Calculated properties

[PBEsol, for the best-conducting or the mean polarisation] hexagonal YNi2Zn3 [P6/mmm, hexagonal], wavelength: 633, thickness: 10: energy of the first plasmon for the polarisation of highest conductivity or averaged over polarisations = 13.08 eV
[r2SCAN+rVV10, for the best-conducting or the mean polarisation] monoclinic PdNb2S6 [C2/m, monoclinic]: energy of the first plasmon for the polarisation of highest conductivity or averaged over polarisations = 21.88 eV